Computed values

| Compound | Symmetry | Method | Result |
|---|---|---|---|
| Fe4Sb2O9 | No. 55 | r2SCAN+U | largest atomic moment 3.95 μB; magnetisation 0.00 T; lead of parallel spins over the best other order -187 meV per magnetic atom |
| TiNb3Te3I5 | Cm | r2SCAN+rVV10 | largest atomic moment 1.07 μB; magnetisation 0.00 T; lead of parallel spins over the best other order -28 meV per magnetic atom |
| CuAu2O4 | I41/a | HSE06 | largest atomic moment 0.71 μB; magnetisation 0.11 T; lead of parallel spins over the best other order 1 meV per magnetic atom |
| Ti3Mo intermetallic | No. 225 | r2SCAN | largest atomic moment 1.08 μB; magnetisation 0.47 T; size of the spin polarisation at Fermi level 18 % |